DFT results

Task: estimate the r²SCAN result for a substitutional Cu atom (Cu(Si)) in diamond cubic silicon (net charge -1 e) (remark: such values missed their lab check; the ground state's spin is unsure; one k-point can split like atoms by about 0.3 eV; the frozen core may make Si's shifts 10 to 20% too large).
Answer: initial-state Si 2p binding-energy shift from the perfect crystal (mean over 3 atoms 3.9 Å from the defect's centre) -0.45 eV and initial-state Si 2p binding-energy shift from the perfect crystal (one atom 4.0 Å from the defect's centre) -0.40 eV

Task: estimate the r²SCAN result for the H–O complex (H(i)–O(i)) in 4H-silicon carbide (4H polytype, charge state -1) (remark: such values missed their lab check; the frozen core may make Si's shifts 10 to 20% too large).
Answer: initial-state Si 2p binding-energy shift from the perfect crystal (one atom 0.2 Å from the defect's centre) -0.92 eV, initial-state Si 2p binding-energy shift from the perfect crystal (mean over 2 atoms 2.7 Å from the defect's centre) -0.56 eV, initial-state Si 2p binding-energy shift from the perfect crystal (mean over 2 atoms 2.8 Å from the defect's centre) -0.44 eV, initial-state Si 2p binding-energy shift from the perfect crystal (one atom 2.9 Å from the defect's centre) -0.25 eV, initial-state Si 2p binding-energy shift from the perfect crystal (mean over 2 atoms 3.6 Å from the defect's centre) -0.46 eV and initial-state Si 2p binding-energy shift from the perfect crystal (one atom 3.8 Å from the defect's centre) -0.30 eV

Task: estimate the r²SCAN result for an oxygen divacancy (V(O)–V(O)) in sinoite (disilicon dinitride oxide) (net charge -2 e) (remark: such values missed their lab check; the frozen core may make Si's shifts 10 to 20% too large).
Answer: initial-state Si 2p binding-energy shift from the perfect crystal (one atom 1.6 Å from the defect's centre) -2.02 eV, initial-state Si 2p binding-energy shift from the perfect crystal (one atom 1.7 Å from the defect's centre) -1.83 eV, initial-state Si 2p binding-energy shift from the perfect crystal (one atom 1.9 Å from the defect's centre) -1.90 eV, initial-state Si 2p binding-energy shift from the perfect crystal (one atom 2.0 Å from the defect's centre) -1.76 eV, initial-state Si 2p binding-energy shift from the perfect crystal (one atom 3.8 Å from the defect's centre) -1.19 eV and initial-state Si 2p binding-energy shift from the perfect crystal (one atom 3.9 Å from the defect's centre) -1.26 eV

Task: estimate the r²SCAN result for the B–O complex (B(Si)–O(i)) in zincblende Si0.5Ge0.5 (ordered alloy, charge state -1) (remark: such values missed their lab check; one k-point can split like atoms by about 0.3 eV).
Answer: initial-state Si 2p binding-energy shift from the perfect crystal (one atom 5.3 Å from the defect's centre) -0.15 eV and initial-state Si 2p binding-energy shift from the perfect crystal (one atom 5.4 Å from the defect's centre) -0.28 eV

Task: estimate the r²SCAN result for the F–P complex (F(O)–P(Si)) in quartz (silica) (P3221, no. 154) (net charge -2 e) (remark: such values missed their lab check; the frozen core may make Si's shifts 10 to 20% too large).
Answer: initial-state Si 2p binding-energy shift from the perfect crystal (one atom 2.6 Å from the defect's centre) -1.91 eV, initial-state Si 2p binding-energy shift from the perfect crystal (one atom 3.1 Å from the defect's centre) -2.06 eV and initial-state Si 2p binding-energy shift from the perfect crystal (one atom 4.1 Å from the defect's centre) -1.70 eV

Q: What does r²SCAN give for a Si self-interstitial (Si(i)) in β-silicon nitride (P63/m, no. 176) (net charge +2 e) (remark: such values missed their lab check; the frozen core may make Si's shifts 10 to 20% too large)?
A: The initial-state Si 2p binding-energy shift from the perfect crystal (one atom 0.0 Å from the defect's centre) is 1.69 eV, the initial-state Si 2p binding-energy shift from the perfect crystal (one atom 2.6 Å from the defect's centre) is 1.61 eV, the initial-state Si 2p binding-energy shift from the perfect crystal (one atom 2.7 Å from the defect's centre) is 1.42 eV, the initial-state Si 2p binding-energy shift from the perfect crystal (one atom 2.8 Å from the defect's centre) is 1.38 eV, the initial-state Si 2p binding-energy shift from the perfect crystal (one atom 3.0 Å from the defect's centre) is 1.04 eV and the initial-state Si 2p binding-energy shift from the perfect crystal (one atom 3.1 Å from the defect's centre, the lower in value of 2 sorts there) is 0.88 eV.